DFT results

[vdW-DF2] N2O adsorbed on Ru(0001), with a quarter layer of O in hcp hollows (2×2), coverage 0.99 per nm², intact (remark: at best metastable, as a reacted form is lower in r2SCAN+rVV10): shortest adsorbate–surface N–Ru distance = 2.14 Å